When the (11-20) surface of Cd2SeTe (space group P3m1) (4.4 Å film) is calculated with HSE06+D3(BJ), the calculated band gap is 3.09 eV.

We ran r²SCAN on monoclinic K$_2$NaTaNb$_2$O$_9$ (space group Pm) and found that its density is 5.318 g/cm³, its mean distance to the nearest neighbour is 2.066 Å, its lattice constant a is 5.688 Å, its lattice constant b is 3.960 Å, its lattice constant c is 8.943 Å and its β of the conventional cell is 108.5 °.

When Hf substituting for La in LaYAl2O6 (space group R32) (1 in 4) is calculated with SCAN (remark: doubtful: it includes the strain energy of another functional's geometry), the substitution energy is 4.52 eV.

When the rhombohedral Na$_2$Li$_4$InSb (10$\bar{1}$0) surface (space group R$\bar{3}$m) (film thickness 6.9 Å) is calculated with PBE (remark: doubtful: it includes the strain energy of another functional's geometry), the surface energy is 0.64 J/m².

We ran revTPSS on the (11-20) surface of InAlPSb (space group R3m) (10.7 Å film) and found that its ionization potential is 5.05 eV.

When a neutral missing Cl atom in B1 thallous chloride (Tl-rich case, periodic cell with 32 atoms) is calculated with PBEsol, the defect formation energy is 1.17 eV.

When orthorhombic Na$_4$Li$_2$MnBrCl$_7$ (space group Pmm2) (widely separated impurity pair) is calculated with PBE, the shortest distance between the two Br atoms is 6.752 Å.

We ran PBEsol on a neutral Zr-on-Ti antisite in rhombohedral ordered Hf$_{0.25}$Zr$_{0.5}$Ti$_{0.25}$N (space group R3m) (32 atoms/cell) and found that its density of states within about 0.4 eV of the Fermi level is 0.326 states/eV per atom.

When the (10-10) surface of NiZnSn2 (space group P-3m1) (10.8 Å film) is calculated with PBE, the calculated band gap is 0.00 eV.

We ran LDA on monoclinic ordered Zr$_{0.5}$Ti$_{0.5}$Si (space group P2$_1$/m) (+1% biaxial strain in the (100) plane, indexed on the ordered cell) and found that its density of states within about 0.4 eV of the Fermi level is 0.400 states/eV per atom.

When monoclinic ordered CdS$_{0.5}$Se$_{0.5}$ (space group Cm) is calculated with PBE, the volume is 27.9 Å³ per atom.

When monoclinic ordered Na$_{0.5}$Li$_{0.5}$NbBr$_6$ (space group Pc) is calculated with PBE+D3(BJ), the hole mass (harmonic mean over directions) is 1.911 m_e, the shear modulus (Hill average) is 7.43 GPa, the Young's modulus (Hill average) is 18.65 GPa and the Poisson's ratio (Hill average) is 0.256.

When cubic ordered Hf$_{0.75}$Zr$_{0.25}$N (space group Pm$\bar{3}$m) is calculated with LAK, the density of states within about 0.4 eV of the Fermi level is 0.303 states/eV per atom.

When ZrTi3O8 (space group C222) is calculated with MACE-MPA-0 (machine-learned potential), the energy of formation is -3.27 eV per atom.

When the rocksalt indium(III) nitride (001) surface (film thickness 16.3 Å) is calculated with PBEsol, the surface energy is 0.93 J/m².

We ran PBE+D3(BJ) on a 2D slab of orthorhombic WCSe (space group Pmn2$_1$) (layer number N = 1) and found that its density of states within about 0.2 eV of the Fermi level is 0.469 states/eV per atom.